Computed values

gas-phase dissociative ionization e⁻ + InBr3(thf) → InBr3⁺ + THF + 2 e⁻, thf: tetrahydrofuran by B2GP-PLYP-D3(BJ)//ωB97X-D3(BJ) (remark: not checked against measurements) => Eth (thermochemical, 0 K) 11.32 eV
the gas-phase dissociative ionization e⁻ + Ta(NtBu) → Ta + NtBu⁺ (rearranged) + 2 e⁻ by ωB97M-V//ωB97X-D3(BJ) (remark: not checked against measurements; unsure, as CCSD(T) disagrees; an atom's spin-orbit lowering may be too small) => Eth (thermochemical, 0 K) 11.51 eV
e + CH2FCH2 → CH2 + CH2F+ + 2e (dissociative ionization, gas phase), parent molecule: 2-fluoroethyl radical by CCSD(T)//ωB97X-D3(BJ) (remark: not checked against measurements) => Eth (thermochemical, 0 K) 13.24 eV
gas-phase dissociative ionization e⁻ + ZnCl(OMe) → Zn(OMe)⁺ + Cl + 2 e⁻ by B2GP-PLYP-D3(BJ)//ωB97X-D3(BJ) (remark: not checked against measurements) => Eth (thermochemical, 0 K) 12.75 eV